Computed values

ZrAgSn [F-43m, no. 216]; PBEsol+SOC; average DOS within approximately ±0.2 eV of the Fermi level 0.648 states/eV per atom
HfNb2Mn3 [P4/mmm]; PBEsol; elastic stiffness coefficient c13 118.7 GPa; elastic stiffness coefficient c33 397.4 GPa; elastic stiffness coefficient c44 59.40 GPa; largest on-site spin moment 0.145 μ_B; Poisson's ratio from the Hill-averaged bulk and shear moduli 0.324; longitudinal wave velocity of the polycrystalline aggregate 5.651 km s⁻¹